DFT results

α-quartz SiO₂ in #154, silicon-site aluminum adjacent to the copper interstitial, charge -1, spin 1/2, about C2 symmetry, nucleus: Si with 4 O at 1.65 to 1.72 Å and 1 Cu at 2.30 Å, 2.3 Å from the atom with the most spin / r²SCAN on HSE06 geometries (remark: this charge is never the stable one) / Voronoi spin population of the atom: 0.214 electrons